r2SCAN+rVV10 gives a 6-atom Co cluster on bare CoSi2(111), ending in a Si-Co-Si trilayer (lowest heaped or upright form) a r$_{min}$(Co-Co) within the cluster of 2.24 Å, a nearest-neighbor distance to a surface Si atom of 2.21 Å, a total Bader charge of the cluster of -0.50 e, a Hirshfeld net spin population N↑ − N↓ of the cluster of 9.5 μB and a cluster adhesion energy referenced to the unrelaxed gas-phase cluster in its supported shape (positive means bound) of 15.31 eV.